DFT results

Task: estimate the G0W0 with the Wannier-Mott model (from r2SCAN) result for Na3AlAs2 (space group Ibam).
Answer: G0W0-BSE energy of the first direct exciton 2.17 eV

Task: estimate the G0W0 with the Bethe-Salpeter equation (from r2SCAN) result for the potassium vanadium oxide KVO$_{3}$ (space group No. 4).
Answer: G0W0-BSE energy of the first direct exciton 3.36 eV and calculated exciton binding energy included in the optical gap 1.99 eV